Computed values

MnS (Fm-3m, #225) / DFT-PBEsol (remark: not the ground state) / total magnetic moment per atom: 2.11 μ_B/atom
RuVO3 (R3c) / DFT-PBE / total magnetic moment per atom: 0.20 μ_B/atom
PtVS2Se2 (C2/m, #12) / HSEsol / total magnetic moment per atom: 0.21 μ_B/atom
AgNi2NaF7 (C2/c, #15) / PBE+U / total magnetic moment per atom: 0.09 μ_B/atom